DFT-HSE06 run on 4H-SiC (P63mc), Be on Si's site next to Sc on Si's site, 4H polytype, charge 0, spin 1/2, on the quasi-cubic site of Si and the quasi-cubic site of Si, about C1 symmetry, nucleus: Be with 4 C at 1.76 to 1.91 Å, part of the defect, 1.91 Å from the atom with the most spin (remark: the sign means little, as η is near 1) finished: ⁹Be quadrupole coupling constant = 1.50 MHz, nuclear quadrupole coupling asymmetry η = 0.97